| compound | symmetry | case | method | result |
|---|---|---|---|---|
| Zr8Sn | #139 | - | DFT-r2SCAN | unit-cell edge length a 9.732 Å; c-axis length 4.356 Å; ρ 6.830 g/cm³; mean NN distance 3.152 Å; smallest interatomic separation 3.147 Å |
| manganese(II) fluorosulfate (MnS2O6F2) | #147 | - | LDA+U+SOC | highest spin moment of any atom 4.667 μ_B; largest absolute orbital contribution to an atom's magnetic moment 0.001 μ_B |
| ordered In0.8Ga0.2As | #82 | - | DFT-PBEsol | lowest ω_opt(Γ) (< 0 if imaginary) 60.93 cm^-1 |
| MgZrPtAg | #216 | Hf_Zr center, sublattice concentration 1/8 | DFT-PBEsol | N(E) within ~0.4 eV of EF 0.620 states/eV per atom |
| ScPtSn | #186 | (10-10) surface, d_slab = 7.8 Å | MGGAC | N(E) within ~0.2 eV of EF 0.681 states/eV per atom |
| MgHgZn4Te6 | #8 | Al_Zn center (site 1 of 4), Al doping level: 8.33% | DFT-HSE06 | computed widest DOS gap near the Fermi level EF 1.502 eV; computed HOMO-LUMO energy gap ΔEHL 0.000 eV |
| zirconium(I) chloride (ZrCl) | - | neutral Cl_Zr center in a sheet, simulation box of 36 atoms | DFT-r2SCAN | out-of-plane distance between the outermost atoms 6.208 Å; mean outward relaxation of the nearest neighbours around the defect -0.045 Å; largest atomic shift in the host crystal 0.169 Å |
| Co4PdAl5 | P4/mmm | (110) surface, 7.9 Å film | DFT-r2SCAN | surface formation energy 2.28 J/m^2 |
| Ba3SrPd2Au | R3m | - | PET-OMAD-S (machine-learned potential) | aggregate shear-wave velocity VS 1.312 km s⁻¹; Debye temperature (elastic) 138.3 K |
| IrNi5Zn4 | P4/mmm | - | PET-OMat-S (machine-learned potential) | bulk modulus B 165 GPa |
| SrMg2F6 | #162 | - | PET-MAD-S 1.6+D3(BJ) (machine-learned potential) | lowest ω_opt(Γ) (< 0 if imaginary) 111.3 cm^-1 |
| NbMoSe3Te | #31 | two-dimensional crystal, 3 layers thick | DFT (LDA) | N(E) within ~0.2 eV of EF 0.819 states/eV per atom |